DFT results

SCAN predicts that orthorhombic Hf1 Si2 V1 (Pmmm, orthorhombic) has an average volume per atom of 15 Å^3/atom. DFT (PBEsol) predicts that orthorhombic ordered PbZr0.5Ti0.5O3 (Pmm2, orthorhombic) (ε_biax = -0.75% in the (001) plane) has an average volume per atom of 14 Å^3/atom. rev-vdW-DF2 predicts that tetragonal Mg1 O2 Sn1 (P4mm, tetragonal) has an average volume per atom of 18 Å^3/atom. DFT (PBE) predicts that Sr2ZrNbO6 (P4/mmm) (started as P4/mmm) has an average volume per atom of 14 Å^3/atom. SevenNet-l3i5 (machine-learned potential) gives trigonal C2 Si1 W1 (P3m1, trigonal) an average volume per atom of 12 Å^3/atom. r2SCAN meta-GGA gives trigonal Al4 C1 N3 Ti8 (P-3m1, trigonal) (ε_biax = +2% in the (0001) plane) an average volume per atom of 14 Å^3/atom. PBE+D3(BJ) gives orthorhombic Mo2 S8 Ta1 W1 (Pmm2, orthorhombic) (uniaxial strain ε = -0.8% along [001]) an average volume per atom of 18 Å^3/atom. DFT (PBE) predicts that hexagonal N2 Nb1 Ti1 (P-6m2, hexagonal) has an average volume per atom of 10 Å^3/atom.